Simulation summary

CoBO3 (space group R-3c), wavelength: 193 | HSE06 with independent particles | α_HSE06(193 nm) 80.58 per μm | independent-particle optical dielectric constant from the HSE06 band structure 4.53 | constringence from HSE06 hybrid-functional bands 21.6
Na3LaB2S6 (space group P21/c) | HSE06 | calculated bandgap energy 3.72 eV